{"formula": "MoS₂ (molybdenum disulphide)", "case": "isolated sheet, ε_biax = +1.6% in plane", "xc": "SevenNet-l3i5 (machine-learned potential)", "lowest optical phonon at the zone centre (negative if imaginary) [cm⁻¹]": 242.5}
{"formula": "cubic AlMn₂Nb", "sg": "Fm3̄m", "xc": "SevenNet-l3i5 (machine-learned potential)", "lowest optical phonon at the zone centre (negative if imaginary) [cm⁻¹]": 103.9}
{"formula": "trigonal PbSnZnCl₆", "sg": "P312", "case": "lattice parameters set to CdSnPbCl₆ values", "xc": "DFT-PBEsol", "lowest optical phonon at the zone centre (negative if imaginary) [cm⁻¹]": -81.43}
{"formula": "sinoite (disilicon dinitride oxide)", "case": "(010) in-plane biaxial strain of +2.4%", "xc": "DFT-PBEsol", "lowest optical phonon at the zone centre (negative if imaginary) [cm⁻¹]": 176.4, "mean electronic relative permittivity": 3.402, "long-wavelength refractive index (mean over directions)": 1.845, "measured": "unstrained Si2N2O (sinoite, Cmc21): refractive index = 1.74 (at 589 nm, least principal value)"}
{"formula": "orthorhombic CuAgO", "sg": "Cmme", "xc": "DFT-PBEsol", "lowest optical phonon at the zone centre (negative if imaginary) [cm⁻¹]": 33.84}
{"formula": "W2ZrSi2", "sg": "I4/mmm", "xc": "SevenNet-l3i5 (machine-learned potential)", "lowest optical phonon at the zone centre (negative if imaginary) [cm⁻¹]": 62.86}
{"formula": "trigonal MoWSTe₃", "sg": "P3m1", "case": "+2% strain along the [11̄00] axis, no transverse cell relaxation", "xc": "rVV10", "lowest optical phonon at the zone centre (negative if imaginary) [cm⁻¹]": 20.75}
{"formula": "t-zirconium dioxide", "case": "(001) in-plane biaxial strain of +3.6%", "xc": "optB88-vdW", "lowest optical phonon at the zone centre (negative if imaginary) [cm⁻¹]": -73.75}